{"formula": "MgS4SeZn4", "sg": "Imm2, No. 44", "case": "(100) surface plane, 5.8 Å slab", "xc": "HSEsol", "ionisation energy [eV]": 6.3}
{"formula": "rock-salt SSc", "sg": "Fm-3m, No. 225", "case": "B at the S position (B(S)), dopant: B, 3.7%", "xc": "DFT (PBEsol)", "D(E) averaged from about 0.4 eV below to about 0.4 eV above EF [states/eV per atom]": 0.465}
{"formula": "HNaSb2Sr3", "sg": "Immm, No. 71", "xc": "PET-MAD-S 1.6 (machine-learned potential)", "atomic volume [Å³/atom]": 29}
{"formula": "GeLi2O5V", "sg": "P4/nmm, No. 129", "case": "Bi at the Ge position (Bi(Ge)), site fraction 1/4", "xc": "r²SCAN+rVV10", "total magnetic moment per cell [μB]": 3, "largest single-site spin moment (m_max) [μB]": 0.601}